First-principles data

Crystal; Symmetry; System; Method; Remark; Result
amorphous-phase In2O3; -; "O atom (bonded to 3 In; to 4 In without the defect; 3.90 Å from the defect) at an O vacancy (charge +2; the missing O was bonded to 4 In; nearest metals In at 2.1 Å, In at 2.2 Å, In at 2.3 Å, In at 2.7 Å and In at 3.5 Å)"; LAK on r2SCAN geometries; "such values missed their lab check; a learned potential made the glass; the structure isn't a minimum in HSE06; includes a lasting rearrangement of the glass"; C_Q (e²qQ/h) of ¹⁷O -1.91 MHz
the gas-phase silylation Pt(CH3)3Cp + Si2H6 → Pt(SiH3)(CH3)2Cp + SiH3CH3; -; -; PBE0-D3(BJ)//ωB97X-D3(BJ); "not checked against measurements; part of the path wasn't followed, so the barrier may be higher"; activation enthalpy ΔH‡ at 298 K for the singlet pathway from isolated reactants 125.8 kJ mol⁻¹
gas-phase reaction GeCl3(dmp) → GeCl3 + dmp; -; dmp: 3-dimethylaminopropyl; a collision-limit estimate on CCSD(T)//PBE0-D3(BJ); not checked against measurements; "log10 of the upper-bound first-order rate constant (s⁻¹) in the high-pressure limit at 200 °C -16.8; log10 of the upper-bound first-order rate constant (s⁻¹) in the high-pressure limit at 300 °C -10.2; log10 of the upper-bound first-order rate constant (s⁻¹) in the high-pressure limit at 400 °C -5.5"
Ir; Fm-3m; Se on Ir's site at the coherent twin boundary on (111); DFT (r2SCAN); -; "Q_Bader(Se), site nearest the fault plane 0.14 e; shortest interatomic distance from Se at the site adjacent to the fault plane (closest site) 2.751 angstrom; QTAIM charge of Se at a site remote from the fault 0.14 e; nearest-neighbor distance of Se far from the fault 2.745 angstrom; defect relaxation volume away from the fault, in the bulk-like region 3.1 Å^3"
amorphous SiO2 surface with an OH density of 4.1 nm⁻²; -; "reaction [C2H3O2]* + Zr(NMe2)4 → NMe2* + [C2H3O2]Zr(NMe2)3 (Zr(NMe2)4 = tetrakis(dimethylamido)zirconium) at a full inhibitor layer of acetic acid (bound by AcOH + OH* → C2H3O2* + H2O; 3.4 per nm²), in-plane cell area 1.45 nm², pressure of the gas 10 Pa"; transition-state theory on rev-vdW-DF2//r2SCAN+rVV10; "not checked against measurements; from a constrained structure, not a true saddle; one patch of a glass that a learned potential made; the slab has a lower form; with estimated vibrations"; "common logarithm of the net per-site reaction rate in s⁻¹ at 150 °C, competition from other reactions ignored -0.3; common logarithm of the net per-site reaction rate in s⁻¹ at 250 °C, competition from other reactions ignored -1.3; common logarithm of the net per-site reaction rate in s⁻¹ at 350 °C, competition from other reactions ignored -1.9"
CoSi2; Fm-3m; free-standing 0.44 nm thick (100) film, 3 atomic layers, both faces Si-terminated, 300 K, current along [001]; PBEsol on rescaled r2SCAN geometries; not checked against measurements; "ballistic electrical conductance per unit width with a rigid -0.2 eV shift of the Fermi level 7.62 G₀/nm; ballistic electrical conductance per unit width with a rigid -0.1 eV shift of the Fermi level 7.64 G₀/nm; ballistic electrical conductance per unit width with a rigid +0.1 eV shift of the Fermi level 8.11 G₀/nm; ballistic electrical conductance per unit width with a rigid +0.2 eV shift of the Fermi level 7.98 G₀/nm"
the reaction Cu(acac)2* → Cu(acac)* + acac* on Al-terminated θ-CuAl2(001); -; acac: acetylacetonate; RPBE//rev-vdW-DF2; "the saddle has no imaginary mode on a rigid slab; the surface itself rearranges; it probably has a faster way to split"; transition-state energy referenced to the vapor-phase reactant -1.93 eV
amorphous In-Ga-Zn-O (In:Ga:Zn = 1:1:4); -; O atom (bonded to 2 In, 1 Ga and 1 Zn at 1.83 to 2.35 Å), pristine, quenched model 2; LAK on r2SCAN geometries; "such values missed their lab check; a learned potential made the glass"; C_Q (e²qQ/h) of ¹⁷O -2.48 MHz
Mo (110), bare; -; "reaction [C4H9S]* + Mo(PhEt)2 → [C4H9S]Mo(PhEt)* + PhEt (Mo(PhEt)2 = bis(ethylbenzene)molybdenum) at a full inhibitor layer of butanethiol (bound by BuSH → C4H9S* + ½ H2; 5.9 per nm²), less one molecule per cell,, surface cell area 1.54 nm²"; rev-vdW-DF2//r2SCAN+rVV10; "not checked against measurements; from a constrained structure, not a true saddle; its electronic state is in doubt"; Ea from the adsorbed state 5.71 eV
the reaction CH3NH* → CH3* + NH* on Co/Si-terminated CoSi(100); -; -; rev-vdW-DF2; -; "breaking C-N bond distance at the TS 2.01 angstrom; abs(ν_imag) at the TS, rigid slab 582 cm⁻¹; net charge on the adsorbate at the saddle point (Bader partitioning) -0.90 e; ZPVE correction to the forward barrier height -0.14 eV"
gaseous TiF(NH2); -; name: amidofluorotitanium; binary-encounter-Bethe (BEB) theory on Hartree-Fock orbitals with an ωB97M-V threshold; "not checked against measurements; Hartree-Fock's electronic state may differ from DFT's"; "electron-impact TICS at 50 eV 6.47 Å²; electron-impact TICS at 70 eV 7.04 Å²; electron-impact TICS at 100 eV 7.10 Å²; electron-impact TICS at 200 eV 6.02 Å²; electron-impact TICS at 500 eV 3.75 Å²; electron-impact TICS at 1000 eV 2.33 Å²"
c-Si; -; germanium–vacancy pair, μ_tot(q = +1) = 1 μB, μ_tot(q = 0) = 0 μB; HISS; "the spin is unsure; a lower electronic state was found; such values missed their lab check"; "energy of the effective phonon mode at charge +1, 1D configuration coordinate for the +1/0 transition 14 meV; structural relaxation energy of the q = 0 state from the atomic positions of the q = +1 state 0.61 eV; Huang–Rhys factor in charge state 0, starting from the geometry of charge state +1 46; energy of the effective phonon mode at charge 0, 1D configuration coordinate for the +1/0 transition 13 meV"
gas-phase reaction H2O + Si(NH2)4 → NH3 + Si(OH)(NH2)3; -; "second reactant: a molecular model of an amino group; surface modeled: silicon nitride"; ωB97X-D3(BJ); -; "activation entropy at 298 K and 1 bar relative to the separated reactants on the singlet surface -146.3 J/(mol K); zero-point energy of the singlet transition state relative to the separated reactants 4.0 kJ mol⁻¹"
second transition state in the aqueous cleavage of the Si-Cl bond of SiCl2(OH)-Cl by acid hydrolysis with H3O⁺; -; "3 further explicit waters, etchant at 1 mol/L, associative path; at this point: H transfer"; ωB97M-V/SMD//B3LYP-D4; -; "Wiberg bond index (WBI) for the Si-Cl bond to the departing group 0.81; partial charge on the central Si from IAO population analysis 1.44 e; net atomic charge of the leaving Cl from IAO population analysis -0.38 e"
β-Si3N4; -; complex formed by hydrogen in an interstitial position and aluminum substituting for silicon, charge -1, spin 1/2, about Cs symmetry, nucleus: H with 3 N at 2.37 to 2.51 Å, 1 Al at 2.59 Å and 1 Si at 2.71 Å, part of the defect and with the most spin; r2SCAN on HSE06 geometries; this charge is never the stable one; "isotropic ¹H HFCC a_iso 1355 MHz; ¹H anisotropic hyperfine constant b (A∥ = a + 2b) 1.20 MHz; Voronoi spin population of the atom 0.781 electrons"
CuF adsorbed on Cu(111); -; -; detailed balance with unit sticking on optB88-vdW//rev-vdW-DF2; the same calculation in rev-vdW-DF2 missed its lab check on binding energies; "log10 of the desorption rate constant in s⁻¹ at 200 °C -9.7; log10 of the desorption rate constant in s⁻¹ at 300 °C -5.3; log10 of the desorption rate constant in s⁻¹ at 400 °C -2.2"
gaseous Te(OMe); -; name: methoxotellurium; binary-encounter-Bethe (BEB) theory on Hartree-Fock orbitals with an ωB97M-V threshold; not checked against measurements; "peak total electron-impact ionisation cross-section 9.15 Å²; incident electron energy at maximum ionization cross section 67 eV"
the reaction HCN* → CN* + H* on Ru(10-15); -; -; rev-vdW-DF2; -; "breaking C-H bond distance at the TS 1.50 angstrom; abs(ν_imag) at the TS, rigid slab 741 cm⁻¹; net charge on the adsorbate at the saddle point (Bader partitioning) -0.94 e; ZPVE correction to the forward barrier height -0.15 eV"
the gas-phase reaction SiH2Cl2 + HF → SiHFCl2 + H2; -; -; ωB97M-V//PBE0-D3(BJ) in PySCF; -; 298 K reaction enthalpy -131.4 kJ mol⁻¹
polar orthorhombic (Pca21) ZrO2 with Zn on 3.12% of the cation sites and Mo on 3.12% of the cation sites; -; stress-free, one quasi-random Zr30ZnMoO64 cell; r2SCAN+rVV10; -; "average volume per cation 33.79 Å^3; average anion off-centring along the polar direction, relative to the fluorite sites 0.279 angstrom"
Ti_i in amorphous TiSi; -; geometry-optimized from the largest cavities, site average; DFT (r2SCAN); "not checked against measurements; a learned potential made the glass"; formation energy with μ_Ti = E(bulk Ti) -0.22 eV
the gas-phase dissociative electron attachment e⁻ + Rh(SiH3)(CO) → Rh(CO) + SiH3⁻; -; -; CCSD(T)//ωB97X-D3(BJ); "not checked against measurements; some of this molecule's thresholds have a large triples correction"; thermochemical onset at 0 K 1.61 eV
amorphous In-Ga-Zn-O (In:Ga:Zn = 1:4:1); -; O atom (bonded to 1 In and 2 Ga at 1.85 to 2.08 Å) (the higher in coupling of 2 such), pristine, quenched model 2; HSE06 on r2SCAN geometries; "such values missed their lab check; a learned potential made the glass"; C_Q (e²qQ/h) of ¹⁷O 6.87 MHz
hydroxylated m-HfO2(001), OH_br density = 7.6 nm⁻² (br = bridging); -; "reaction O-HfCl3* + H2O → O-HfCl2(OH)* + HCl (co-reactant's ligand exchange; following O-H* + HfCl4 → O-HfCl3* + HCl; the grafted Hf is bonded to two O and one OH of the surface; one surface proton has also moved), 1.06 nm² supercell"; ωB97M-V//r2SCAN+rVV10; "r2SCAN+rVV10 missed its lab check on barriers; a higher saddle may lie on the way; a lower path may exist; no saddle was found; the barrier may be largely the molecule's release from another site"; activation barrier from the adsorbed state 1.55 eV
bare W(110); -; "reaction [C2H3O2]* + MoCp2H2 → H* + [C2H3O2]MoH(C5H5)2* (MoCp2H2 = bis(cyclopentadienyl)dihydridomolybdenum) at a full inhibitor layer of acetic acid (bound by AcOH → C2H3O2* + ½ H2; 7.4 per nm²), 1.48 nm² cell, gas at 10 Pa"; transition-state theory on optB88-vdW//r2SCAN+rVV10; "not checked against measurements; from a constrained structure, not a true saddle; with estimated vibrations"; log10 of the rate constant from the adsorbed state in s⁻¹ at 250 °C -73.5
amorphous In-Ga-Zn-O (In:Ga:Zn = 3:1:2); -; "Zn atom (neighbours O at 1.98, 2.00, 2.09 and 2.33 Å; H at 1.67 Å; nearest metal Ga at 2.99 Å; 1.67 Å from the defect) at an O vacancy holding one H (charge -1; as H on metal; the missing O was bonded to 2 In, 1 Ga and 1 Zn; nearest metals Ga at 1.9 Å, Zn at 1.9 Å, In at 2.1 Å, In at 2.3 Å and In at 3.7 Å)"; LAK ΔSCF on r2SCAN geometries; "not checked against measurements; a learned potential made the glass; metals trap two of the electrons, and in HSE06 such forms are almost never as stable as charge +1; without the cell's charged background, about 0.2 eV higher per unit of positive charge"; Zn 2p core-level binding energy shift relative to the Zn average in the defect-free film 0.25 eV
random hcp Ru0.917Pt0.083 alloy; -; -; DFT (r2SCAN); -; "lattice constant a 2.711 angstrom; lattice constant c 4.284 Å; average bond length between platinum atoms 2.698 angstrom; average Pt-Ru nearest-neighbor distance 2.703 angstrom; average bond length between ruthenium atoms 2.678 angstrom"
formation of Al(Cp)* and CH3CH(CH2)CH3* from Al(CH3CH(CH2)CH3)(Cp)* over the mixed Al/Rh-terminated (110) facet of RhAl; -; -; rev-vdW-DF2; this method puts whole depositions too far uphill; ΔE of reaction with adsorbates at infinite separation 0.15 eV
cleavage of the Ir(C2H4)–CO bond in gas-phase Ir(C2H4)(CO); -; -; PBE0-D3(BJ)//ωB97X-D3(BJ); not checked against measurements; dissociation energy at 0 K 2.53 eV
Ni in place of one Si atom 2.5 Å below the Ni/Si-terminated NiSi(111) surface; -; axes b < a < c; rev-vdW-DF2; "this method missed its lab check on pure metals; a whole plane shifted sideways, so it may depend on the slab's size; metastable, as a structure with a displaced host atom lies lower"; "energy of substituting an atom from ferromagnetic solid nickel for silicon, with the removed atom going to solid silicon 1.41 eV; segregation energy E_seg with respect to the same type of site at a depth of 4.9 Å (negative if this site is favoured) -0.04 eV"
H interstitial in an amorphous In-Ga mixed oxide (In:Ga = 3:1 by moles of metal); -; charge -1, with H bonded to In at 1.95 Å, In at 2.07 Å, In at 2.08 Å, In at 2.43 Å, and 2.38 Å from the nearest O; DFT (r2SCAN); "a learned potential made the glass; this method's wavenumbers just missed their lab check"; "highest-frequency H vibrational mode (harmonic) 1326 cm⁻¹; Bader atomic charge of H -0.50 e"
Si2N2O; Cmc21; vacancy of N, charge -2, spin 1/2, about C1 symmetry, nucleus: Si with 1 O at 1.68 Å, 2 N at 1.78 to 1.82 Å and 1 Si at 2.36 Å, 2.36 Å from the atom with the most spin; PBEsol on HSE06 geometries; the isotropic part lacks core polarization; "isotropic ²⁹Si hyperfine parameter A_iso -27.6 MHz; anisotropic ²⁹Si hyperfine constant b (A∥ = a + 2b) -8.17 MHz"